Computed values

Within HSE06, as a correction to r²SCAN+rVV10, the (1 1 0) surface of MgHgSi2P4 [I-4] (against: GaP) (remark: from the mean of two faces 0.4 eV apart) is found to have a HSE06-calculated ionization energy (IE) of 5.90 eV and an electron affinity χ calculated with HSE06 of 3.72 eV.